Computed values

With rev-vdW-DF2, we obtain for neutral In(i) in ordered In0.5Ga0.5Se (R3m, No. 160) (biaxially strained by -1.6% in the (0001) plane (ordered-cell indices), supercell of 28 atoms, chemical potentials of the pure elements) (remark: doubtful: it includes the strain energy of another functional's geometry) a defect formation energy of 2.38 eV. Calculations on neutral H(i) in titanium disulfide (P-3m1, No. 164) (in the sulfur-rich limit, using a cell of 27 atoms) with PET-OMat-S (machine-learned potential) (remark: doubtful: it includes the strain energy of another functional's geometry) yield a defect formation energy of 0.30 eV. With MACE-MPA-0 (machine-learned potential), we obtain for neutral Va(Mo) in TiTaMo2Si8 (C222, No. 21) (pure-element reservoirs, 24-atom supercell) a defect formation energy of 3.18 eV. Calculations on neutral Si(Ge) in GeSiN2O (Cm, No. 8) (pure-element reservoirs, 30-atom supercell) with SevenNet-l3i5+D3(BJ) (machine-learned potential) yield a defect formation energy of -2.72 eV. With r2SCAN, we obtain for neutral Va(Al) (site 4 of 4) in Co3Al8 (C2/m, No. 12) (in the cobalt-rich limit, using a cell of 33 atoms) (remark: doubtful: it includes the strain energy of another functional's geometry) a defect formation energy of -0.06 eV. Calculations on neutral Va(As) (site 2 of 5) in ordered InP0.375As0.625 (Pm, No. 6) (pure-element reservoirs, 32-atom supercell) with LDA (remark: doubtful: it includes the strain energy of another functional's geometry) yield a defect formation energy of 2.55 eV. With PBE, we obtain for neutral Va(Se) (3-fold site) in HAlSe2 (Pnma, No. 62) (pure-element reservoirs, 32-atom supercell) (remark: doubtful: it includes the strain energy of another functional's geometry) a defect formation energy of 1.12 eV. Calculations on a neutral Ti vacancy in delta-TiH2 (Fm-3m) (48-atom cell, Ti-rich) with SevenNet-l3i5 (machine-learned potential) yield a defect formation energy of 1.91 eV. With LAK, we obtain for a neutral F interstitial in diamond cubic Si (Fd-3m) (32-atom cell, from the pure elements) (remark: doubtful: it includes the strain energy of another functional's geometry) a defect formation energy of -1.13 eV. With LDA, we obtain for a neutral Nb-on-W antisite (next to 3 S and 3 Se) in Nb2W2S5Se3 (P3m1) (48-atom cell, from the pure elements) (remark: doubtful: it includes the strain energy of another functional's geometry) a defect formation energy of -0.85 eV. With PBE, we obtain for neutral Si(i) in Si13C3 (Pm, No. 6) (in the silicon-rich limit, using a cell of 32 atoms) a defect formation energy of 2.86 eV. With PBE+D3(BJ), we obtain for neutral Te(i) in ordered MoSe1.5Te0.5 (P3m1, No. 156) (pure-element reservoirs, 24-atom supercell) (remark: doubtful: the cells may differ in a second way, such as a distortion that only some of them made, so their differences needn't come from the stated change) a defect formation energy of 4.51 eV.